Relaxed structures from a DFT study of Na on Cd's site at the Cd core of the Frank partial of interstitial type in CdTe (F-43m)

They can include metastable forms and reference structures, such as a clean host or a free molecule. Learned potentials proposed many of the starting structures, and made any amorphous part.

The defect in the dipole's cell (Cd311NaTe312, net moment 0.1 μB), relaxed in r2SCAN:
624
Lattice="24.1519 -24.6526 0.0031 23.9229 24.6526 -0.1369 0 0 18.5481" pbc="T T T"
Cd 36.909 -0.37 -0.059
Te 25.315 3.317 -0.054
Te 33.57 3.359 -0.073
Cd 28.035 4.237 -0.063
Cd 35.864 5.142 -0.097
Te 19.867 7.142 -0.059
Te 28.05 7.096 -0.083
Cd 22.591 8.014 -0.072
Te 35.954 7.972 -0.119
Cd 30.72 8.126 -0.103
Cd 38.494 9.304 -0.128
Te 22.68 10.867 -0.089
Te 30.768 10.995 -0.114
Te 14.641 11.651 -0.054
Cd 25.372 11.798 -0.1
Cd 17.416 12.203 -0.074
Cd 28.083 15.635 -0.123
Te 27.935 -15.605 -0.028
Cd 30.625 -14.747 -0.023
Te 14.693 -12.518 0.015
Te 30.64 -11.929 -0.029
Te 22.642 -11.831 -0.026
Cd 17.263 -11.256 -0.007
Cd 33.409 -11.323 -0.03
Cd 25.311 -10.846 -0.032
Te 9.519 -9.499 0.001
Te 33.374 -8.468 -0.036
Te 17.37 -8.412 -0.006
Cd 12.062 -8.172 0.024
Te 25.355 -8.006 -0.033
Cd 36.151 -7.936 -0.048
Cd 19.947 -7.162 -0.024
Cd 28.059 -7.1 -0.037
Cd 6.773 -5.103 0.017
Te 36.095 -5.047 -0.049
Te 19.976 -4.302 -0.022
Te 28.128 -4.249 -0.037
Cd 30.873 -3.43 -0.041
Cd 22.652 -3.303 -0.033
Te 6.721 -2.283 0
Te 30.861 -0.536 -0.018
Te 22.632 -0.445 -0.039
Cd 17.059 0.314 -0.03
Cd 25.357 0.463 -0.04
Te 17.019 3.327 0.022
Cd 19.747 4.257 -0.034
Te 11.862 8.567 0.025
Cd 14.703 8.781 -0.031
Te 12.232 -5.345 0.053
Cd 11.829 5.81 0.297
Cd 37.812 1.899 1.438
Te 8.083 1.558 2.008
Cd 13.675 -1.038 2.093
Cd 45.541 2.403 2.12
Te 40.249 -5.8 2.217
Cd 43.009 -5.178 2.19
Te 16.015 -4.684 2.239
Te 43.155 -2.367 2.162
Cd 40.527 -1.457 2.194
Cd 8.069 -1.24 2.228
Te 40.453 1.347 2.193
Cd 5.381 2.397 2.174
Te 12.861 4.117 2.237
Cd 32.137 4.31 2.23
Te 37.362 4.517 2.235
Cd 39.944 5.748 2.152
Te 23.964 7.082 2.247
Te 32.099 7.208 2.221
Cd 26.667 8.023 2.232
Cd 34.546 8.708 2.213
Te 26.734 10.874 2.217
Te 18.646 11.083 2.244
Te 34.69 11.547 2.204
Cd 21.377 11.863 2.233
Cd 29.398 11.903 2.206
Te 21.418 14.701 2.211
Te 29.462 14.756 2.193
Cd 24.108 15.602 2.203
Cd 16.094 16.031 2.232
Cd 32.054 15.953 2.187
Te 24.116 18.436 2.179
Cd 26.769 19.417 2.183
Cd 24.138 23.224 2.157
Te 24.238 -23.258 2.261
Te 21.398 -19.441 2.284
Cd 24.025 -18.415 2.286
Te 16.012 -16.089 2.311
Te 31.928 -15.745 2.282
Te 23.972 -15.592 2.29
Cd 18.61 -14.913 2.303
Cd 26.63 -14.619 2.285
Te 34.693 -12.344 2.31
Te 18.662 -12.08 2.305
Cd 13.297 -11.752 2.343
Te 26.649 -11.791 2.288
Cd 21.273 -10.928 2.292
Cd 29.351 -10.908 2.288
Te 37.439 -9.05 2.264
Te 21.321 -8.081 2.291
Te 29.393 -8.071 2.284
Cd 15.953 -7.541 2.281
Cd 32.147 -7.322 2.281
Cd 23.991 -7.077 2.285
Te 8.233 -5.867 2.307
Te 32.21 -4.446 2.28
Te 24.041 -4.227 2.279
Cd 35.006 -3.782 2.294
Cd 18.57 -3.396 2.297
Cd 26.749 -3.309 2.279
Te 2.853 -2.399 2.318
Te 35.105 -0.799 2.275
Te 18.511 -0.51 2.294
Te 26.766 -0.454 2.28
Cd 21.214 0.474 2.274
Cd 29.487 0.453 2.307
Te 21.168 3.337 2.282
Te 29.448 3.316 2.259
Cd 23.906 4.228 2.268
Cd 15.651 4.594 2.264
Te 5.052 5.209 2.268
Cd 7.699 6.101 2.277
Te 15.842 7.513 2.276
Cd 18.595 8.223 2.26
Cd 13.35 12.738 2.266
Te 13.436 -8.915 2.365
Cd 10.809 -4.605 2.365
Cd 10.542 9.485 2.375
Te 10.88 -1.767 2.464
Cd 11.784 5.48 4.447
Cd 25.527 -22.24 4.542
Cd 38.926 -4.828 4.541
Te 38.988 -2.022 4.46
Cd 44.423 -1.42 4.483
Cd 36.958 0.082 4.54
Te 4.022 1.442 4.481
Te 44.349 1.39 4.45
Cd 8.977 2.363 4.539
Cd 41.73 2.354 4.496
Te 41.404 5.12 4.476
Te 35.976 7.905 4.506
Cd 30.711 8.126 4.54
Cd 38.504 9.265 4.5
Te 22.686 10.866 4.55
Te 30.764 10.998 4.527
Cd 25.379 11.8 4.537
Cd 33.295 12.337 4.526
Te 25.436 14.646 4.519
Te 17.379 14.995 4.548
Cd 28.097 15.646 4.512
Cd 20.126 15.689 4.532
Te 20.147 18.51 4.509
Te 28.117 18.487 4.492
Cd 22.827 19.409 4.503
Te 22.893 22.24 4.483
Te 25.302 -19.416 4.599
Cd 20.11 -18.506 4.613
Cd 27.94 -18.441 4.591
Te 20.021 -15.7 4.623
Te 27.925 -15.621 4.597
Cd 30.611 -14.762 4.582
Cd 22.652 -14.644 4.612
Te 14.71 -12.547 4.642
Te 30.631 -11.945 4.602
Te 22.644 -11.815 4.614
Cd 33.393 -11.313 4.626
Cd 17.26 -11.238 4.613
Cd 25.315 -10.84 4.608
Te 33.363 -8.472 4.602
Te 17.351 -8.391 4.598
Te 25.352 -8.001 4.606
Cd 36.151 -7.971 4.589
Cd 19.941 -7.177 4.609
Cd 28.056 -7.097 4.601
Cd 6.81 -5.078 4.606
Te 36.102 -5.095 4.6
Te 19.983 -4.316 4.596
Te 28.121 -4.247 4.598
Cd 14.699 -3.939 4.631
Cd 30.866 -3.429 4.594
Cd 22.655 -3.306 4.595
Te 6.844 -2.246 4.571
Cd 4.161 -1.378 4.61
Te 30.927 -0.533 4.593
Te 22.632 -0.449 4.586
Cd 17.111 0.414 4.621
Cd 25.35 0.462 4.592
Te 25.319 3.316 4.585
Te 16.973 3.368 4.582
Te 33.544 3.376 4.576
Cd 28.037 4.244 4.577
Cd 19.729 4.257 4.591
Cd 35.875 5.046 4.608
Te 8.975 5.169 4.601
Te 19.866 7.142 4.581
Te 28.043 7.1 4.554
Cd 22.593 8.012 4.568
Te 11.842 8.324 4.628
Cd 14.651 8.743 4.58
Te 14.602 11.609 4.591
Cd 17.382 12.159 4.562
Te 9.509 -9.478 4.658
Cd 12.037 -8.119 4.683
Te 14.592 -1.081 4.681
Cd 33.632 0.46 4.673
Te 12.145 -5.285 4.755
Te 11.719 1.763 4.942
Cd 11.568 -1.097 5.089
Cd 37.717 1.887 6.414
Cd 40.514 -1.382 6.733
Te 40.255 -5.813 6.839
Cd 43.008 -5.166 6.83
Te 43.127 -2.357 6.787
Te 7.682 1.398 6.805
Te 40.517 1.417 6.808
Cd 45.594 2.386 6.766
Cd 40.029 5.797 6.828
Cd 34.564 8.674 6.827
Te 34.697 11.518 6.834
Cd 29.393 11.901 6.846
Te 29.454 14.753 6.835
Cd 24.112 15.6 6.837
Cd 32.035 15.97 6.839
Te 24.134 18.435 6.817
Cd 26.79 19.421 6.81
Cd 24.167 23.242 6.789
Te 24.312 -23.238 6.893
Te 21.398 -19.456 6.935
Te 29.207 -19.397 6.924
Cd 24.021 -18.43 6.919
Te 31.91 -15.704 6.916
Te 23.971 -15.606 6.929
Cd 18.62 -14.877 6.938
Cd 26.633 -14.65 6.924
Te 34.695 -12.389 6.925
Te 18.656 -12.048 6.938
Te 26.627 -11.821 6.927
Cd 29.328 -10.961 6.925
Cd 21.274 -10.917 6.935
Te 37.428 -9.05 6.919
Te 21.316 -8.072 6.932
Te 29.342 -8.127 6.923
Cd 15.982 -7.608 6.946
Cd 32.089 -7.41 6.927
Cd 23.988 -7.072 6.924
Te 16.1 -4.757 6.931
Te 32.092 -4.55 6.923
Te 24.031 -4.223 6.92
Cd 18.615 -3.383 6.916
Cd 26.741 -3.31 6.918
Te 2.884 -2.392 6.917
Te 18.552 -0.505 6.916
Te 26.761 -0.456 6.909
Cd 29.492 0.437 6.898
Cd 21.242 0.478 6.907
Cd 5.078 2.446 6.883
Te 21.159 3.341 6.909
Te 29.44 3.304 6.893
Cd 23.897 4.228 6.899
Cd 32.123 4.309 6.907
Te 37.433 4.623 6.919
Cd 7.716 6.157 6.908
Te 23.966 7.081 6.886
Te 32.098 7.205 6.858
Te 15.816 7.499 6.914
Cd 26.669 8.021 6.876
Cd 18.588 8.219 6.899
Cd 10.544 9.421 6.919
Te 26.731 10.872 6.858
Te 18.638 11.077 6.885
Cd 21.373 11.857 6.867
Cd 13.343 12.74 6.914
Te 21.421 14.697 6.851
Cd 16.084 16.018 6.864
Te 16.025 -16.046 6.964
Cd 13.301 -11.778 6.955
Te 13.449 -8.943 6.975
Te 8.172 -5.853 6.96
Cd 34.886 -3.996 6.953
Cd 8.088 -1.415 6.957
Te 34.658 -1.061 6.99
Cd 15.914 4.547 6.973
Cd 10.704 -4.527 7.09
Te 12.984 4.727 7.101
Te 10.761 -1.758 7.604
Te 12.02 2.143 7.65
Cd 36.936 -0.223 8.439
Te 14.545 -0.918 8.821
Cd 9.226 2.527 8.808
Te 39.04 -2.041 9.047
Cd 38.896 -4.841 9.129
Cd 44.408 -1.428 9.108
Te 44.388 1.384 9.108
Cd 41.766 2.292 9.149
Cd 38.488 9.293 9.139
Te 20.155 18.532 9.148
Te 28.085 18.472 9.142
Cd 22.84 19.419 9.133
Te 22.893 22.25 9.105
Te 25.293 -19.402 9.248
Cd 27.932 -18.43 9.246
Te 27.932 -15.612 9.25
Cd 22.649 -14.655 9.249
Te 30.635 -11.942 9.248
Cd 33.405 -11.342 9.249
Cd 25.311 -10.847 9.247
Te 33.366 -8.491 9.243
Te 25.343 -8.009 9.244
Cd 28.047 -7.109 9.245
Te 28.103 -4.261 9.239
Cd 14.675 -3.762 9.161
Cd 30.844 -3.433 9.248
Cd 22.649 -3.305 9.243
Te 22.63 -0.448 9.234
Cd 17.061 0.312 9.244
Cd 25.355 0.458 9.233
Te 3.944 1.432 9.239
Te 25.308 3.312 9.219
Te 33.555 3.314 9.189
Cd 28.027 4.231 9.211
Cd 19.747 4.254 9.24
Cd 35.829 5.099 9.246
Te 41.42 5.075 9.158
Te 9.057 5.266 9.218
Te 19.866 7.139 9.216
Te 28.048 7.091 9.192
Te 35.958 7.934 9.168
Cd 22.591 8.011 9.202
Cd 30.716 8.128 9.178
Cd 14.7 8.78 9.246
Te 22.68 10.864 9.187
Te 30.766 10.997 9.165
Te 14.639 11.649 9.228
Cd 25.371 11.796 9.175
Cd 17.416 12.199 9.207
Cd 33.308 12.315 9.158
Te 25.424 14.64 9.16
Te 17.389 15.031 9.191
Cd 28.083 15.634 9.154
Cd 20.138 15.712 9.167
Cd 25.464 -22.223 9.261
Cd 20.11 -18.511 9.264
Te 20.015 -15.706 9.256
Cd 30.623 -14.758 9.254
Te 14.69 -12.525 9.29
Te 22.641 -11.825 9.251
Cd 17.259 -11.259 9.269
Te 9.518 -9.496 9.284
Te 17.368 -8.415 9.269
Cd 12.064 -8.172 9.303
Cd 36.146 -7.954 9.251
Cd 19.944 -7.164 9.253
Te 12.232 -5.345 9.328
Cd 6.774 -5.102 9.293
Te 36.082 -5.076 9.297
Te 19.973 -4.304 9.253
Te 6.725 -2.282 9.279
Cd 4.066 -1.388 9.27
Te 30.804 -0.545 9.259
Te 17.018 3.326 9.296
Te 11.86 8.564 9.3
Cd 33.515 0.312 9.355
Cd 37.847 2.053 9.627
Cd 11.827 5.806 9.57
Te 40.244 1.385 11.341
Te 8.092 1.559 11.287
Te 43.079 -2.338 11.409
Cd 13.678 -1.04 11.368
Cd 39.87 5.718 11.425
Cd 24.133 23.225 11.44
Te 40.227 -5.77 11.471
Cd 42.985 -5.152 11.457
Te 16.015 -4.689 11.514
Cd 40.437 -1.427 11.452
Cd 8.074 -1.239 11.505
Te 35.108 -0.703 11.52
Cd 21.215 0.471 11.548
Cd 5.391 2.4 11.457
Cd 45.532 2.393 11.469
Te 29.434 3.304 11.531
Te 12.861 4.118 11.512
Cd 23.905 4.224 11.543
Cd 32.126 4.291 11.479
Te 37.406 4.266 11.455
Cd 15.652 4.593 11.538
Te 5.057 5.211 11.547
Te 23.963 7.078 11.522
Te 32.098 7.194 11.494
Cd 26.665 8.019 11.506
Cd 18.596 8.223 11.535
Cd 34.555 8.681 11.498
Te 26.731 10.87 11.492
Te 18.648 11.083 11.523
Te 34.695 11.522 11.486
Cd 21.378 11.865 11.507
Cd 29.393 11.903 11.482
Cd 13.351 12.746 11.549
Te 21.419 14.703 11.487
Te 29.461 14.756 11.47
Cd 24.108 15.605 11.479
Cd 32.049 15.959 11.465
Cd 16.085 16.061 11.505
Te 24.116 18.44 11.462
Cd 26.768 19.418 11.46
Te 24.232 -23.256 11.568
Te 21.407 -19.446 11.586
Cd 24.031 -18.414 11.575
Te 15.996 -16.113 11.578
Te 31.93 -15.742 11.562
Te 23.973 -15.59 11.572
Cd 18.594 -14.928 11.575
Cd 26.632 -14.618 11.563
Te 34.695 -12.341 11.592
Te 18.655 -12.091 11.58
Cd 13.298 -11.763 11.62
Te 26.652 -11.79 11.565
Cd 21.265 -10.935 11.57
Cd 29.354 -10.904 11.562
Te 37.436 -9.043 11.563
Te 13.437 -8.925 11.641
Te 21.316 -8.087 11.569
Te 29.399 -8.068 11.558
Cd 15.953 -7.547 11.558
Cd 32.153 -7.306 11.55
Cd 23.985 -7.083 11.566
Te 8.234 -5.863 11.584
Cd 10.81 -4.604 11.642
Te 32.211 -4.433 11.551
Te 24.033 -4.234 11.558
Cd 34.985 -3.641 11.587
Cd 18.569 -3.399 11.573
Cd 26.74 -3.317 11.561
Te 2.847 -2.398 11.599
Te 18.511 -0.513 11.569
Te 26.745 -0.462 11.563
Cd 29.466 0.437 11.592
Te 21.167 3.334 11.557
Cd 7.704 6.103 11.553
Te 15.843 7.512 11.551
Te 10.883 -1.766 11.742
Cd 10.545 9.488 11.652
Na 37.564 0.781 13.013
Cd 41.555 2.357 13.641
Te 38.883 -1.939 13.718
Cd 44.365 -1.419 13.73
Te 44.198 1.395 13.732
Cd 35.811 4.963 13.735
Cd 11.789 5.486 13.722
Te 22.845 22.256 13.75
Cd 25.538 -22.233 13.835
Cd 38.921 -4.729 13.777
Te 6.843 -2.243 13.847
Cd 33.65 0.338 13.774
Te 4.029 1.445 13.762
Cd 8.991 2.367 13.815
Te 33.503 3.312 13.822
Te 41.352 5.125 13.756
Te 28.041 7.096 13.828
Te 36.001 7.814 13.769
Cd 22.594 8.012 13.842
Cd 30.71 8.119 13.808
Cd 38.512 9.244 13.773
Te 22.687 10.866 13.824
Te 30.762 10.992 13.8
Cd 25.378 11.801 13.811
Cd 17.384 12.174 13.835
Cd 33.291 12.335 13.794
Te 25.436 14.646 13.794
Te 17.376 15.011 13.816
Cd 28.096 15.648 13.788
Cd 20.122 15.703 13.801
Te 20.131 18.526 13.773
Te 28.117 18.488 13.769
Cd 22.81 19.423 13.774
Te 25.316 -19.41 13.883
Cd 20.073 -18.518 13.89
Cd 27.952 -18.429 13.87
Te 20.003 -15.71 13.898
Te 27.933 -15.609 13.875
Cd 22.637 -14.65 13.888
Cd 30.618 -14.745 13.859
Te 14.708 -12.567 13.918
Te 30.641 -11.926 13.878
Te 22.642 -11.82 13.89
Cd 33.401 -11.283 13.902
Cd 17.257 -11.248 13.89
Cd 25.314 -10.842 13.884
Te 9.508 -9.481 13.93
Te 17.349 -8.401 13.875
Te 33.372 -8.44 13.878
Te 25.359 -8.002 13.882
Cd 36.15 -7.898 13.868
Cd 19.939 -7.182 13.887
Cd 28.064 -7.097 13.879
Cd 6.809 -5.074 13.882
Te 36.091 -5.017 13.871
Te 19.98 -4.321 13.873
Te 28.128 -4.247 13.876
Cd 14.7 -3.943 13.905
Cd 30.87 -3.42 13.866
Cd 22.653 -3.309 13.874
Cd 4.16 -1.375 13.887
Te 22.627 -0.452 13.865
Te 30.916 -0.53 13.888
Cd 17.113 0.414 13.895
Cd 25.343 0.461 13.876
Te 25.318 3.315 13.862
Te 16.973 3.368 13.856
Cd 28.038 4.239 13.85
Cd 19.729 4.256 13.866
Te 8.981 5.172 13.876
Te 19.867 7.141 13.855
Te 11.846 8.33 13.905
Cd 14.655 8.747 13.855
Te 14.607 11.613 13.867
Cd 12.037 -8.123 13.956
Te 12.146 -5.289 14.029
Te 14.596 -1.085 13.955
Te 11.732 1.766 14.22
Cd 11.574 -1.094 14.366
Cd 40.475 -1.464 15.941
Te 40.32 1.35 15.991
Cd 45.534 2.378 16.009
Cd 24.147 23.247 16.047
Te 40.23 -5.779 16.088
Cd 42.988 -5.165 16.098
Te 43.112 -2.352 16.066
Te 7.694 1.398 16.078
Te 37.342 4.485 16.107
Cd 39.923 5.736 16.108
Te 32.101 7.197 16.124
Cd 26.668 8.022 16.149
Cd 34.573 8.651 16.066
Te 26.731 10.872 16.131
Te 34.701 11.499 16.089
Cd 21.375 11.862 16.138
Cd 29.393 11.899 16.118
Te 21.419 14.702 16.117
Te 29.454 14.752 16.108
Cd 24.11 15.606 16.108
Cd 32.033 15.972 16.109
Cd 16.085 16.051 16.126
Te 24.126 18.442 16.083
Cd 26.783 19.426 16.081
Te 24.263 -23.233 16.152
Te 21.391 -19.459 16.198
Te 29.219 -19.39 16.199
Cd 24.014 -18.422 16.191
Te 16 -16.096 16.245
Te 31.916 -15.695 16.19
Te 23.973 -15.598 16.2
Cd 18.593 -14.903 16.214
Cd 26.636 -14.63 16.198
Te 34.7 -12.374 16.198
Te 18.649 -12.069 16.213
Cd 13.3 -11.785 16.227
Te 26.65 -11.799 16.2
Cd 21.267 -10.928 16.209
Cd 29.351 -10.914 16.198
Te 37.431 -9.032 16.176
Te 13.449 -8.95 16.247
Te 21.318 -8.08 16.206
Te 29.398 -8.076 16.197
Cd 15.981 -7.611 16.22
Cd 32.148 -7.307 16.2
Cd 23.99 -7.074 16.198
Te 8.173 -5.852 16.233
Te 16.099 -4.76 16.206
Te 32.204 -4.436 16.19
Te 24.037 -4.224 16.196
Cd 34.989 -3.709 16.19
Cd 18.613 -3.384 16.191
Cd 26.749 -3.309 16.193
Te 2.865 -2.386 16.184
Cd 8.09 -1.416 16.231
Te 35.057 -0.746 16.232
Te 18.551 -0.505 16.192
Te 26.765 -0.454 16.189
Cd 29.495 0.442 16.191
Cd 21.239 0.479 16.184
Cd 5.095 2.454 16.156
Te 21.16 3.341 16.185
Te 29.446 3.308 16.17
Cd 23.899 4.23 16.175
Cd 32.136 4.301 16.165
Cd 15.917 4.548 16.247
Cd 7.727 6.167 16.183
Te 23.966 7.082 16.16
Te 15.82 7.5 16.187
Cd 18.591 8.223 16.171
Cd 10.549 9.434 16.193
Te 18.64 11.082 16.154
Cd 13.346 12.756 16.183
Cd 10.704 -4.527 16.362
Te 12.988 4.732 16.377
Te 10.763 -1.759 16.878
Te 12.029 2.148 16.929
Cd 37.809 1.94 17.135
Te 14.544 -0.917 18.095
Cd 9.232 2.528 18.084
Te 44.316 1.386 18.348
Cd 41.648 2.208 18.333
Cd 38.914 -4.877 18.437
Cd 14.674 -3.76 18.433
Te 39.137 -2.075 18.372
Cd 44.411 -1.422 18.379
Cd 33.536 0.401 18.413
Te 41.382 5.013 18.396
Cd 33.312 12.312 18.411
Te 25.423 14.642 18.43
Te 17.387 15.036 18.449
Cd 20.138 15.707 18.437
Te 20.151 18.528 18.408
Te 28.083 18.473 18.411
Cd 22.834 19.42 18.402
Te 22.891 22.251 18.371
Cd 25.46 -22.223 18.501
Te 25.296 -19.4 18.511
Cd 20.064 -18.538 18.515
Cd 27.933 -18.423 18.515
Te 20.001 -15.726 18.526
Cd 22.635 -14.664 18.518
Cd 4.062 -1.388 18.533
Te 3.941 1.432 18.496
Te 9.06 5.268 18.493
